DFT results

At the RPBE//rev-vdW-DF2 level, SiH₂I* dissociation to SiH₂* + I* at the (111) surface of copper shows an intrinsic activation energy of the surface step, from the adsorbed reactant of 0.01 eV.
According to r2SCAN meta-GGA, an In atom (bonded to 5 O; 2.65 Å from the defect) at an O vacancy holding two H (charge 0; as two H on metals; the missing O was bonded to 1 Ga and 2 Zn; nearest metals Ga at 1.8 Å, Zn at 2.0 Å, Zn at 2.8 Å, In at 2.9 Å and Ga at 3.7 Å) in amorphous InGaZnO4 of low density (4.75 g/cm³) (remark: not checked against measurements; a learned potential made the glass; with the core hole its sign may differ) has an In 1s binding energy shift in the initial-state approximation, relative to the In mean in the pristine film of 0.13 eV and a change in the atom's initial-state In 1s binding energy on introducing the defect of 0.06 eV.